Calculated properties

- (0001) Co$_3$Ir surface in #194, d$_{slab}$ = 8.2 Å: CHGNet 0.3.0 (machine-learned potential) surface energy σ 1.39 J m-2
- InGaPSb in R3m, (11-20) surface, 8.6 Å film: PET-MAD-S 1.6 (machine-learned potential) surface energy σ 0.35 J m-2
- (11$\bar{2}$0) GaAlN$_2$ surface in #166, d$_{slab}$ = 4.4 Å: PBE (remark: doubtful: it includes the strain energy of another functional's geometry) surface energy σ 2.55 J m-2
- MgAg in R-3m, (10-10) surface, 4.3 Å film: PET-MAD-S 1.6 (machine-learned potential) surface energy σ 0.87 J m-2
- (11$\bar{2}$0) AlGa$_2$As$_3$ surface in #156, d$_{slab}$ = 4.0 Å: PET-OMat-S (machine-learned potential) surface energy σ 0.49 J m-2
- (111) L12 Fe$_3$Pt surface in #221, d$_{slab}$ = 4.2 Å: WC (remark: doubtful: it includes the strain energy of another functional's geometry) surface energy σ 2.22 J m-2
- (0001) Mg$_3$Au surface in #194, d$_{slab}$ = 17.2 Å: EAM (force field) surface energy σ 0.31 J m-2
- (110) TaMnIrAl surface in #216, d$_{slab}$ = 8.5 Å: SevenNet-l3i5 (machine-learned potential) surface energy σ 1.78 J m-2
- ScAlN2 in Cm, (010) surface, 5.1 Å film: r2SCAN surface energy σ 1.89 J m-2
- (110) Ta surface in #229, d$_{slab}$ = 9.3 Å: LDA (remark: doubtful: it includes the strain energy of another functional's geometry) surface energy σ 2.72 J m-2 [lab value: Ta (Im-3m): mean surface energy = 2.5 J/m² (solid-vapor, at the melting point)]
- (001) GeSiO$_4$ surface in #4, d$_{slab}$ = 14.3 Å: MACE-MPA-0 (machine-learned potential) surface energy σ 1.39 J m-2
- MnP-type PdSi in Pnma, (010) surface, 3.4 Å film: PET-OMat-S (machine-learned potential) surface energy σ 1.16 J m-2
- (100) MgAlB$_4$ surface in #71, d$_{slab}$ = 9.1 Å: LDA (remark: doubtful: it includes the strain energy of another functional's geometry) surface energy σ 2.86 J m-2
- (100) NaSn$_2$ surface in #69, d$_{slab}$ = 11.6 Å: LDA (remark: doubtful: it includes the strain energy of another functional's geometry) surface energy σ 0.38 J m-2
- (001) anticotunnite Cs$_2$Se surface, d$_{slab}$ = 16.0 Å: PBEsol surface energy σ 0.18 J m-2
- (110) zincblende CdS surface, d$_{slab}$ = 10.5 Å: PBEsol (remark: doubtful: it includes the strain energy of another functional's geometry) surface energy σ 0.43 J m-2
- (110) fcc Co surface, d$_{slab}$ = 12.2 Å: r2SCAN (remark: doubtful: it includes the strain energy of another functional's geometry) surface energy σ 3.32 J m-2 [lab value: Co (Fm-3m): mean surface energy = 2.282 J/m² (high temperature, near melting point)]
- TiClF in P63/mmc, (11-20) surface, 4.0 Å film: SevenNet-0 (machine-learned potential) surface energy σ 0.18 J m-2
- (010) CoNiGeSi surface in #26, d$_{slab}$ = 11.6 Å: PBEsol surface energy σ 2.40 J m-2
- (0001) Ag surface in #166, d$_{slab}$ = 4.7 Å: SCC-DFTB (tight binding) surface energy σ 1.02 J m-2 [lab value: Ag (Fm-3m): mean surface energy = 1.12 J/m² (at the melting point)]
- (11$\bar{2}$0) CaSrF$_4$ surface in #166, d$_{slab}$ = 5.9 Å: PBE+D3(BJ) surface energy σ 0.87 J m-2
- (10$\bar{1}$0) GaAl surface in #166, d$_{slab}$ = 6.7 Å: PBEsol surface energy σ 0.76 J m-2
- (010) Au$_2$S$_3$ surface in #43, d$_{slab}$ = 3.6 Å: PBE surface energy σ 0.47 J m-2
- (11$\bar{2}$0) In$_2$GaAl$_2$P$_5$ surface in #160, d$_{slab}$ = 6.0 Å: PBEsol (remark: doubtful: it includes the strain energy of another functional's geometry) surface energy σ 0.84 J m-2
- (11$\bar{2}$0) CuPt-ordered In$_2$SbAs surface, d$_{slab}$ = 9.1 Å: RPBE (remark: doubtful: it includes the strain energy of another functional's geometry) surface energy σ 0.29 J m-2
- In2S3 in R-3c, (0001) surface, 11.7 Å film: PBEsol surface energy σ 0.19 J m-2
- (100) Ti$_2$SeS surface in #44, d$_{slab}$ = 6.7 Å: PET-OMAD-S (machine-learned potential) surface energy σ 1.52 J m-2
- AgAuS in Cmcm, (100) surface, 8.9 Å film: PET-OMat-S+D3(BJ) (machine-learned potential) surface energy σ 0.38 J m-2
- (001) B20 CoGe surface in #198, d$_{slab}$ = 4.6 Å: r2SCAN (remark: doubtful: a missing or small moment may come from starting with too little spin, or none) surface energy σ 1.36 J m-2
- La2AuZn in P4/mmm, (110) surface, 8.0 Å film: PET-OMat-S (machine-learned potential) surface energy σ 0.68 J m-2
- (110) chalcopyrite AgGaSe$_2$ surface in #122, d$_{slab}$ = 6.3 Å: LDA surface energy σ 0.44 J m-2
- (110) RuNiAl$_2$ surface in #123, d$_{slab}$ = 10.5 Å: PBE (remark: doubtful: it includes the strain energy of another functional's geometry) surface energy σ 1.92 J m-2